Calculations on CaO4Sc2 (space group Pnma) with G0W0@r2SCAN, with spin-orbit coupling where it matters, at 300 K yield a m*_DOS (holes, G0W0) of 2.73 m₀.
Calculations on BeP4Si2Zn (space group I-4) with Boltzmann equation in r2SCAN yield a ratio of coherence conductivity κc to total lattice thermal conductivity κL at 300 K (BTE with the r2SCAN functional) of 0.17 %, a ratio of largest to smallest principal lattice thermal conductivity at 300 K from the phonon Boltzmann equation at the r²SCAN level of 1.08, a minimum over directions of the r2SCAN lattice thermal conductivity (LTC) at 300 K of 37.65 W/mK, an average frequency-normalised phonon linewidth at 300 K (Boltzmann transport, r2SCAN) of 0.37 % and an average lattice thermal conductivity at 300 K from the Boltzmann transport equation with r2SCAN of 39.59 W/mK.
With r²SCAN, we obtain for scheelite-type Mo2NaNdO8 (remark: 4f moments left out) a magnetization M of 0.00 μB/atom.
Calculations on Rb2Se4Te (space group C2/m) with r2SCAN+rVV10 yield a κL along the highest-κ direction at 300 K (r2SCAN, BTE) of 1.41 W/mK and a κL/κL,bulk for 50 nm grains at 300 K (r2SCAN+vdW) of 78.5 %.
Calculations on fluorite-type PtAl2 (space group Fm-3m) with derived from Eliashberg theory (on r2SCAN's linear response, with PBEsol's spin-orbit correction) yield a thermodynamic critical field Hc at 0 K of 4 mT.
With HSE, we obtain for O3RbV (space group Pbcm) a magnetization M of 0.00 μB/atom.
Calculations on CoCu2O5Si (space group C2/m) with r2SCAN+U (remark: without scattering by spins) yield an a-axis lattice thermal conductivity κ_lat at 300 K (r2SCAN+U, phonon BTE) of 4.76 W/mK, a lattice thermal conductivity along the b axis at 300 K (BTE, r2SCAN+U) of 4.19 W/mK, a κph ∥ c (300 K, BTE, r2SCAN with Hubbard U) of 6.98 W/mK, a lattice thermal conductivity along the most conductive direction at 300 K (BTE, r2SCAN+U) of 7.28 W/mK and an average lattice thermal conductivity of the isotopically pure crystal at 300 K (BTE, r2SCAN+U) of 4.69 W/mK.
Calculations on IrLa4O7 (space group C2/m) with r²SCAN (remark: the magnetic order is undecided) yield a magnetization M of 0.01 μB/atom.